| compound | symmetry | case | theory | remark | result |
|---|---|---|---|---|---|
| NaRb2As | #194 | point defect Sn_As, 1 of 8 replaced | DFT-PBEsol | doubtful: the moment doesn't fit the electron count, so bands are partly filled on this k-mesh | net spin moment of the cell 1.25 μB; largest spin moment on one atom 0.436 μB |
| Bi2Ag2O2SSe | #99 | point defect P_S, 1 of 4 replaced | r²SCAN+D3(BJ)-ATM | doubtful | net spin moment of the cell 0.943 μB |
| TlKTe2 | #140 | point defect Sb_Te, 1 of 16 replaced | optPBE-vdW | - | net spin moment of the cell 1 μB; largest spin moment on one atom 0.263 μB |
| ZnMg2S2Se | #36 | point defect Bi_Zn, 1 of 8 replaced | rMS-RPBEl | - | net spin moment of the cell 1.001 μB; largest spin moment on one atom 0.334 μB |
| In3Ga2N5 | R3m | neutral In vacancy (site 1 of 3), 30-atom cell | DFT (r2SCAN) | - | net spin moment of the cell 3 μB; largest spin moment on one atom 0.738 μB |
| Ti3SiO8 | #6 | point defect Bi_Ti (site 3 of 3), 1 of 6 replaced | DFT (r2SCAN) | - | net spin moment of the cell 1 μB; largest spin moment on one atom 0.172 μB |
| baddeleyite-type TiO2 | P21/c | Y substituting for Ti, 25% Y | DFT (r2SCAN) | - | net spin moment of the cell 1 μB; largest spin moment on one atom 0.647 μB |
| MnMg2Cl6 | - | neutral point defect V_Cl (next to 1 Mg and 2 Mn) in a sheet, 27 atoms per supercell | PBEsol+SOC | - | net spin moment of the cell 14 μB; largest spin moment on one atom 4.439 μB; largest orbital moment on one atom, in size 0.006 μB |
| Sc4GeO8 | #12 | neutral point defect V_Sc (4-fold site), 26 atoms per supercell | MS1 | - | net spin moment of the cell 3 μB; largest spin moment on one atom 0.719 μB |
| L12-ordered PtFe3 | - | point defect Ru_Pt, 1 of 8 replaced | DFT (r2SCAN) | doubtful | net spin moment of the cell 75.83 μB |
| IrRuSrO6 | #149 | neutral point defect Sr_i, 27 atoms per supercell | AK13 | doubtful | net spin moment of the cell 5 μB; largest spin moment on one atom 1.728 μB |
| In6Se5S | #156 | point defect Cd_In (site 2 of 6), 1 of 18 replaced | DFT (LDA) | doubtful | net spin moment of the cell 0.238 μB; largest spin moment on one atom 0.025 μB |
| ZrPbSc2O6 | #146 | point defect Fe_Sc (site 2 of 2), 1 of 8 replaced | r²SCAN+rVV10 | - | net spin moment of the cell 5 μB; largest spin moment on one atom 4.038 μB |
| In2Al5As7 | R3m | Zn substituting for In (site 1 of 2), 1 in 6 | r²SCAN+rVV10 | doubtful | net spin moment of the cell 0.250 μB; largest spin moment on one atom 0.030 μB |
| thiospinel FeLu2S4 | - | point defect Br_S, 1 of 16 replaced | DFT (r2SCAN) | - | net spin moment of the cell 15.01 μB |
| MnLiSb | #129 | neutral point defect Sb_Mn, 24 atoms per supercell | DFT-PBEsol | - | net spin moment of the cell 4 μB; largest spin moment on one atom 3.784 μB |